1. cubic Cu in Fm-3m, Ru_Cu + O_i defect complex, 108-site supercell, pair separation 3.09 Å, 3 common host neighbors, O coordinated by 6 Cu: r²SCAN V_rel(pair) − ΣV_rel(isolated defects) -0.4 Å3, greatest distance moved by a host atom 0.21 Å, partial charge on ruthenium from Bader analysis -0.24 e, shortest ruthenium-copper distance 2.53 Å, displacement of Ru from the ideal lattice site 0.04 Å, partial charge on oxygen from Bader analysis -1.13 e
2. cubic Al in Fm-3m, interstitial H paired with interstitial O, 108-site supercell, pair separation 2.64 Å, 1 common host neighbor, H coordinated by 4 Al and O by 4 Al: r²SCAN V_rel(pair) − ΣV_rel(isolated defects) 0.1 Å3, greatest distance moved by a host atom 0.25 Å, partial charge on hydrogen from Bader analysis -1.13 e, shortest hydrogen-aluminum distance 1.80 Å, partial charge on oxygen from Bader analysis -1.85 e, shortest oxygen-aluminum distance 1.86 Å